[PBEsol] N2 Se1 Ti2 (Cmc21) (remark: doubtful): hole effective mass (harmonic mean over directions) = 0.871 mₑ
[GFN1-xTB (tight binding)] ordered In0.5Ga0.5P0.5As0.5 (P-4m2), +1.5% equibiaxial strain in (001): strain energy per atom = 2.628 meV per atom, direction-averaged in-plane stress σip (positive for tension) = 1.130 GPa
[WC] ordered Sn0.75Ge0.25O2 (Cmmm): computed minimum direct band gap = 0.510 eV
[PBE+D3(BJ)] Ge3Si3N8 (R-3m), +0.5% biaxial strain in the (0001) plane: electron effective mass m* = 0.36 mₑ
[r2SCAN] S6 Sn2 V1 (P-3m1): magnetic moment per atom = 0.1 Bohr magnetons per atom
[HSE03] ordered Sc0.5In0.125Al0.25Ga0.125N (P2/m), uniaxial strain ∥ [010]: +2%: computed minimum direct band gap = 1.791 eV
[BLYP] ordered Hf0.25Zr0.5Ti0.25N (F222): electronic density of states near the Fermi level (within about 0.4 eV) = 0.411 states/eV per atom, configurational energy (I4/mmm ordering taken as zero) = -2.916 meV per atom
[PET-OMat-S (machine-learned potential)] Mg1 Pb1 S1 Se1 (Pmm2) (remark: without LO-TO splitting): highest-frequency Γ mode without LO–TO splitting = 297 cm-1
[vdW-DF2] I6 Pb1 Ti1 (R3): C33 = 28.43 GPa, C44 = 8.86 GPa, Poisson's ratio from the Hill-averaged bulk and shear moduli = 0.301
[GLLB-SC] Sn3Se4S2, sheet, -2% uniaxial strain in its plane, at right angles to a shortest lattice vector: computed Eg = 1.8 eV
[EAM (force field)] Co1 Fe1 Pt2 (I-4m2): C44 = 91.99 GPa, Poisson's ratio from the Hill-averaged bulk and shear moduli = 0.384, polycrystalline longitudinal sound velocity = 4.338 km/s, S-wave velocity of the polycrystalline material = 1.883 km/s, elastic Debye temperature θD = 270.6 K
[HSE06@PBE] ZnBi2Te4, sheet, +3.6% biaxial strain in its plane: computed minimum direct band gap = 1.313 eV